Simulation summary

SiO2 on 4H-SiC(0001) and (000-1) (model 4), regular C-C bond with added F (charge +1; 0.2 Å into the 4H-SiC from the interface at the Si face (0001) of 4H-SiC; nearest its centre are C at 1.0 Å, C at 1.6 Å and C at 1.9 Å) in a stack by PBEsol on HSE06 geometries (remark: atoms' shifts narrowly missed their lab check; one small model of the interface; the passivant doesn't stay bonded at the defect; a bond of the stack has broken; the named bond stays whole, and another breaks) → defect-induced initial-state ΔE_B(O 1s) for one atom at a distance of 3.0 Å from the defect center 0.43 eV, initial-state O 1s BE shift due to the defect for the atom with the lower of 2 distinct values 3.1 Å from its center 0.39 eV, initial-state O 1s core-level shift (CLS) in binding energy due to the defect for a single atom at 3.1 Å from its centre (higher in value of 2 inequivalent sites there) 0.93 eV, initial-state Si 2p BE shift due to the defect for the atom with the lower of 2 distinct values 3.3 Å from its center 0.57 eV, initial-state Si 2p core-level shift (CLS) in binding energy due to the defect for a single atom at 3.3 Å from its centre (higher in value of 2 inequivalent sites there) 0.81 eV, defect-induced initial-state ΔE_B(Si 2p) for one atom at a distance of 3.5 Å from the defect center 0.81 eV
otherwise adsorbate-free InN(11-20) surface, reaction CH3* + H* → CH4(g) (recombinative desorption) at two bonded surface atoms (In-CH3 and N-H), 1.40 nm² cell by ωB97M-V//r2SCAN+rVV10 (remark: not checked against measurements; the surface rearranged as it relaxed) → reaction energy including product desorption 1.20 eV, reaction energy to the adsorbed products, before desorption 0.88 eV, E_des of the gaseous product 0.32 eV
reaction of adsorbed Al(C2H5) with adsorbed H to form adsorbed Al and adsorbed C2H6 on Al-terminated Ni2Al3(10-11) by harmonic transition-state theory on r2SCAN+rVV10//rev-vdW-DF2 (remark: the same calculation in rev-vdW-DF2 missed its lab check on barriers) → log10 of the forward reaction rate per site in s⁻¹ at unit coverages and 200 °C -5.6, log10 of the forward reaction rate per site in s⁻¹ at unit coverages and 300 °C -2.4, log10 of the forward reaction rate per site in s⁻¹ at unit coverages and 400 °C -0.1, log10 of the reverse rate constant in s⁻¹ at 300 °C, per site at unit coverages -0.7
(0001) surface of β-Si3N4 terminated by OH (6.0 nm⁻²) and NH (6.0 nm⁻²), etch step (*N)Si(OH)3 + H2O(g) → *NH + Si(OH)4(g) (H2O breaking the last Si-N back bond; once the site has reacted with 2 H2O), 1.50 nm² cell by r2SCAN+rVV10 (remark: one edge is a state of the slab's back; the reference surface relaxed to a lower form; the surface is metastable, as it has a lower form) → calculated thin-slab energy gap before the reaction step, taking surface states into account 4.64 eV, calculated E_gap (thin slab, incl. surface states, TS) 4.64 eV, calculated E_LUMO − E_HOMO of the reacted thin slab (surface states counted, any gas product removed) 4.64 eV
α-cristobalite SiO2(101) with 4.9 single silanols per nm², Sr atom (bonded to 10 C, and to 2 O of the surface) of intact adsorbed Sr(C5Me5)2, coverage 0.61 per nm² by r2SCAN ΔSCF on r2SCAN+rVV10 geometries (remark: not checked against measurements; at best metastable, as a reacted form is lower) → core-level Sr 3d5/2 binding-energy shift (relative to Sr bonded to 10 C in gaseous Sr(C5Me5)2) -0.33 eV, initial-state part of the Sr 3d5/2 shift (relative to Sr bonded to 10 C in gaseous Sr(C5Me5)2) 0.16 eV, final-state (screening) part of the Sr 3d5/2 shift (relative to Sr bonded to 10 C in gaseous Sr(C5Me5)2) -0.49 eV
bare GaAs (001) face with the α variant of the centered 4×4 reconstruction, reaction CCl4(g) → CCl3* + Cl* (dissociative adsorption; CCl3 goes to the As atom and Cl to the Ga atom) at the two atoms of one dimer (bare Ga and bare As), the dimer is the middle one of its block, 1.28 nm² cell by transition-state theory on rev-vdW-DF2//r2SCAN+rVV10 (remark: r2SCAN+rVV10 missed its lab check on barriers) → log₁₀ of the rate of crossing the barrier from the gas, per free site, in s⁻¹, at p = 1 Torr and T = 400 °C 3.1, log₁₀ of the rate of crossing the barrier from the gas, per free site, in s⁻¹, at p = 1 Torr and T = 550 °C 3.0, log₁₀ of the rate of crossing the barrier from the gas, per free site, in s⁻¹, at p = 1 Torr and T = 700 °C 3.0, base-10 logarithm of the rate constant (s⁻¹) at 400 °C, with the adsorbed state as the initial state 10.4, base-10 logarithm of the rate constant (s⁻¹) at 550 °C, with the adsorbed state as the initial state 10.9, base-10 logarithm of the rate constant (s⁻¹) at 700 °C, with the adsorbed state as the initial state 11.2
Si0.5Ge0.5(100)-(2×1), with one F on each dimer atom, etch step (*Si)GeF3 + *Ge-F → *Si + *Ge + GeF4(g) (GeF4 leaving, with a neighbour's F; once the site has reacted with 2 F2), at the Ge that starts bonded to F at 1.70, F at 1.76, F at 1.76, F at 2.27 and Si at 2.37 Å, whose 2.37 Å bond breaks, 1.22 nm² cell by r2SCAN+rVV10 (remark: this method missed its lab check on barriers; a higher saddle may lie on the way; one random arrangement of the alloy; the saddle covers only a later part of the step) → reaction barrier 1.70 eV, effective barrier (largest energy rise from an earlier to a later state along the pathway, including desorption) 1.77 eV
gas-phase reaction Cu(P(CH3)3)Cp → Cu(P(CH3)3) + Cp by a collision-limit estimate on CCSD(T)//PBE0-D3(BJ) with Lindemann falloff (remark: not checked against measurements) → common logarithm of an upper bound to k in s⁻¹ at 300 °C, N2 bath gas at 100 Pa -17.2
the aqueous cleavage of the Si-O bond of Si(OH)2F-OSiH3 (a cluster model of SiO2) by HF2⁻, 6 further explicit waters, etchant at 1 mol/L, associative path by PBE0-D3(BJ)/SMD//B3LYP-D4 (remark: this method missed its lab check; in ωB97M-V/SMD it lies below a neighboring minimum, so is no barrier from that side) → ΔG of TS2 vs. separated reactants (H transfer, 25 °C) 31.0 kJ/mol
bare Cu(111), one impact of a neutral 75 eV Ar atom, incident along the normal, aimed at a point 0.1 Å from the highest Cu atom, on a line that passes 0.10 Å from Cu at the top and 1.36 Å from Cu 2.1 Å below the top, slab at 0 K by r²SCAN (remark: not checked against measurements; the pseudopotentials make the closest collision's repulsion too high; one trajectory, not a mean) → total-energy difference, final state (relaxed slab, departed species at rest) minus initial state (undisturbed slab, free projectile) 1.84 eV
the gas-phase abstraction AlCl3 + GeH3 → AlCl2 + GeH3Cl by CCSD(T)//ωB97X-D3(BJ) → enthalpy of reaction at 298 K 77.4 kJ/mol
gaseous GeHF2, name: difluorogermyl radical by G0W0@ωB97X-D3(BJ)//ωB97X-D3(BJ) (remark: not checked against measurements) → negative of the energy of occupied level 7 relative to vacuum, counted from the highest, degenerate levels grouped 15.8 eV, negative of the energy of occupied level 8 relative to vacuum, counted from the highest, degenerate levels grouped 16.1 eV, negative of the energy of occupied level 9 relative to vacuum, counted from the highest, degenerate levels grouped 16.4 eV, negative of the energy of occupied level 10 relative to vacuum, counted from the highest, degenerate levels grouped 19.2 eV, negative of the energy of occupied level 11 relative to vacuum, counted from the highest, degenerate levels grouped 19.7 eV, negative of the energy of occupied level 12 relative to vacuum, counted from the highest, degenerate levels grouped 36.3 eV
interstitial H near the interface of Al2O3 on Ge(001), 6.8 Å into the Ge from interface 2, the lower (001) face of Ge against Al2O3, bonded to 2 Ge at charge +1, bonded to 1 Ge at charge -1 by HISS (remark: one site in one model; the same calculation in HSE06 missed its lab check) → (+1/-1) charge transition level above the Ge VBM 0.58 eV
glassy Ga2O3, O atom (bonded to 3 Ga; to 2 Ga without the defect; 3.76 Å from the defect) at an O vacancy (charge +2; the missing O was bonded to 3 Ga; nearest metals Ga at 1.9 Å, Ga at 2.4 Å, Ga at 2.7 Å, Ga at 3.0 Å and Ga at 3.2 Å) by r²SCAN (remark: not checked against measurements; a learned potential made the glass; without the cell's charged background, about 0.2 eV higher per unit of positive charge; with the core hole its sign may differ) → initial-state O 1s core-level shift (CLS) from the mean O binding energy in the defect-free film 0.68 eV, O 1s binding energy shift without final-state effects, relative to the same atom in the absence of the defect 0.42 eV
amorphous ternary oxide containing gallium and zinc in a mole ratio of 1 to 1, O atom (neighbours Ga at 1.83 Å (which has 4 O), Ga at 1.90 Å (4 O), Ga at 2.12 Å (4 O); 2.57 Å from the defect) at interstitial H (charge -1; as H on metal; nearest metals Ga at 1.5 Å, Zn at 2.1 Å, Ga at 2.7 Å, Zn at 2.9 Å and Ga at 3.1 Å) by LAK on r2SCAN geometries (remark: such values missed their lab check; a learned potential made the glass; usually not the lowest form at this charge; includes a lasting rearrangement of the glass) → ¹⁷O C_Q 5.12 MHz, quadrupole asymmetry parameter η 0.40
pristine (010) facet of Pnma NiSi (smallest lattice constant b), Cl atom (bonded to Si and Ni of the surface) of reacted NbCl5 (split into Cl3Nb (on Ni and Si), Cl (on Si) and Cl (on Ni and Si)), coverage 0.89 per nm² by r2SCAN on r2SCAN+rVV10 geometries (remark: the thin slab distorts; the surface is metastable, as it has a lower form; other products may be lower) → Cl Bader charge (ground state) -0.68 e, Cl Bader charge (core-hole state, incl. hole charge) -0.07 e, adsorbate's uptake of Bader electrons in response to core ionisation (overstates the charge transfer) 0.49
amorphous ternary oxide containing indium and zinc in a mole ratio of 1 to 1, Zn atom (bonded to 3 O; to 4 O without the defect; 3.42 Å from the defect) at an O vacancy with one H 3.6 Å away (charge -1; as H on metal; the missing O was bonded to 1 In and 3 Zn; the metals nearest to the vacant site are In at 2.0 Å, Zn at 2.1 Å, In at 2.4 Å, In at 2.6 Å and Zn at 3.1 Å) by r²SCAN (remark: not checked against measurements; a learned potential made the glass; it may ionize in a larger cell; metals trap two of the electrons, and in HSE06 such forms are almost never as stable as charge +1; without the cell's charged background, about 0.2 eV higher per unit of positive charge; with the core hole its sign may differ) → initial-state Zn 1s core-level shift (CLS) from the mean Zn binding energy in the defect-free film 0.81 eV, Zn 1s binding energy shift without final-state effects, relative to the same atom in the absence of the defect 0.50 eV
otherwise hydrogen-covered silicon (110) face, band of the bend of SiH bonded to Ge and two Si (2 modes per cell) at the reacting site after the step B2H6(g) → BH3* + BH3(g) (at two bonded surface atoms (bare Ge and bare Ge)), 1.3 nm² cell by r2SCAN+rVV10 (remark: the product may have lower forms) → intensity-weighted ⟨ν̃_harm⟩ 633 1/cm, vibrational wavenumber in the harmonic approximation with hydrogen exchanged for deuterium 473 1/cm
the reaction N2H4* → NH2NH* + H* on Ir(211) precovered with 1.6 (EtCp) per nm², 1.82 nm² cell by harmonic transition-state theory on RPBE//rev-vdW-DF2 (remark: any barrier to entering the layer is left out) → log10 of the reactive sticking probability at 300 °C, assuming no blocking by the layer -2.8
reaction AlH(CH3)2* → AlH(CH3)* + CH3* on Al/Sc-terminated Al3Sc(111) precovered with 2.5 (MeCp) per nm², 2.03 nm² cell by rev-vdW-DF2 (remark: this method missed its lab check on clean surfaces' barriers; the surface itself rearranges; the layer rearranges into a higher form than its reference, and a lower one may exist; may include a further rebuilding of the surface) → barrier height from the adsorbed reactant to the transition state 0.55 eV
InAs (space group F-43m) doped with Cl to 1.1×10²¹ cm⁻³ (6.25% substitution of As), periodic array of neutral dopants, at the undoped r2SCAN+rVV10 lattice, site symmetry mm2, no spin-orbit coupling by LAK on r2SCAN geometries (remark: not checked against measurements; the host is distorted throughout the cell) → E_V(doped) − E_V(undoped) with the host cores aligned -0.112 eV, VBM spectral weight 79 %, Cl contribution to the valence band maximum 1.1 %
fluorinated monoclinic ZrO2(001), with 7.5 bridging F per nm², etch step HBr(g) → Br (on 1 Zr) + H (on 1 O) (HBr splitting its H-Br bond, starting over Zr and O), 1.07 nm² cell by HSE06-D3(BJ)//r2SCAN+rVV10 (remark: not checked against measurements) → E_rxn (product minus isolated reactants) -1.42 eV
H atom transfer from adsorbed CH3O to the Al-terminated NiAl(100) surface, leaving HCHO* by optB88-vdW//rev-vdW-DF2 (remark: the same calculation in rev-vdW-DF2 missed its lab check) → barrier height from the adsorbed reactant to the transition state 1.41 eV
amorphous Y2Si2O7, one triplet O2 molecule, at one cell's bottleneck, in a ring of 2 Y, 4 Si and 6 O atoms, centred 1.34 Å from the nearest atom of the undisturbed glass, closest contact O to O 2.39 Å, at the transition state by r2SCAN+rVV10 (remark: a learned potential made the glass; bonds of the glass change; the search can miss sites where the gas takes an electron or reacts; a lower path may be missing) → highest harmonic frequency from the guest-only partial Hessian 1530 1/cm, guest harm. vib. freq. (2nd highest, glass fixed) 320 1/cm, harmonic vibrational frequency of the guest's 3rd highest mode with the glass atoms frozen 280 1/cm, 4th highest harmonic frequency from the guest-only partial Hessian 220 1/cm, 5th highest harmonic frequency from the guest-only partial Hessian 140 1/cm
anatase TiO2 (space group I41/amd, #141), Co-on-Ti substitution (Co_{Ti}), charge +1, spin 1, about Cs symmetry, nucleus: Ti with 6 O at 1.93 to 1.97 Å, 3.72 Å from the atom with the most spin by HSE06 (remark: hardly checked against measurements for such a metal; a lower, rearranged state exists) → ⁴⁷Ti hyperfine matrix eigenvalue with the smallest absolute value -0.70 MHz, principal value of A(⁴⁷Ti) with the second-largest magnitude -0.71 MHz, principal titanium-47 hyperfine parameter of greatest magnitude -1.27 MHz, core-polarization contribution to the ⁴⁷Ti isotropic hyperfine coupling 0.06 MHz
zinc indium gallium oxide (ZnInGaO4) (space group R3m, #160), Hf-on-In substitution (Hf_{In}), ordered model, charge +1 by HSE06 (partly with r2SCAN force constants) + T-matrix (remark: not checked against measurements; the defect's scattering is probably a little low; a charged defect's resonance can depend on the cell's size; the real, disordered material conducts heat much less well) → frequency of the lowest phonon-scattering resonance, sharp or broad, determined from scattering phase shifts 1.5 THz
monoclinic HfO2 (space group P21/c), Al on Hf's site next to interstitial Cu, charge +1, spin 1/2, about C1 symmetry, nucleus: Al with 5 O at 1.79 to 2.13 Å and 1 Cu at 2.49 Å, part of the defect, 2.49 Å from the atom with the most spin by HSE06 → ²⁷Al quadrupolar coupling constant 6.58 MHz, η 0.76, integrated spin magnetization in the atom's Voronoi volume -0.004 electrons, s-projected spin magnetization within the atom's PAW sphere -0.001 electrons, atomic p spin population ρ_p (PAW sphere) -0.001 electrons, d contribution to the site's PAW-sphere spin magnetisation -0.001 electrons
amorphous In2O3, In atom (bonded to 6 O; 3.73 Å from the defect) at an O vacancy (charge +2; the missing O was bonded to 3 In; nearest metals In at 2.0 Å, In at 2.1 Å, In at 2.2 Å, In at 3.4 Å and In at 3.6 Å) by LAK on r2SCAN geometries (remark: such values missed their lab check, which had only other elements; a learned potential made the glass) → QCC C_Q for In-115 -224 MHz
aluminum nitride (AlN), Ti in an interstitial position (Ti_{i}), charge +2, 2 unpaired electrons, no free-carrier scattering, 1e20 defects/cm³, averaged over directions by HSE06 (partly with r2SCAN force constants) + T-matrix and Boltzmann transport (remark: the same calculation in r2SCAN missed its lab check on dopants that give free carriers; the defect's scattering is probably a little low; leaves out scattering by the defect's spin or reorientation) → lattice thermal conductivity (LTC) at T = 200 K 227 W/m·K, lattice thermal conductivity (LTC) at T = 400 K 115 W/m·K, lattice thermal conductivity (LTC) at T = 600 K 81.5 W/m·K
O_i in a-In-Zn-O (In:Zn = 1:3) by DD-PBE0 (remark: a learned potential made the glass; not checked against measurements; it may sooner change its charge at most sites; a lower hop is often missed) → standard deviation over sites of the lowest single-hop barrier (charge 0, the O-O bond passes to another pair of O) 0.24 eV
Cu diffusion along the coincidence interface of Rh(111) with Si-terminated 3C-SiC(111), matched at 4:3 surface cells, rotated by 30°, SiC strained by 0.7% and 0.7% by RPBE (remark: the same calculation in r2SCAN missed its lab check; an idealized interface; may depend on the cell's width) → barrier to copper migration by an interstitial or interstitialcy mechanism along [-101] 0.51 eV, barrier to copper migration by an interstitial or interstitialcy mechanism along [1-21] 0.51 eV
hydroxylated rutile SnO2(110), with 4.7 terminal OH and 4.7 bridging OH per nm², reaction O-In(NMe2)2* + H2O → O-In(NMe2)(OH)* + HNMe2 (co-reactant's ligand exchange; following O-H* + In(NMe2)3 → O-In(NMe2)2* + HNMe2; the grafted In is bonded to one O and one OH of the surface), 1.29 nm² cell by r2SCAN+rVV10 (remark: sensitive to the slab's thickness; the starting fragment isn't quite the equation's) → new In-O bond length in the product 1.99 Å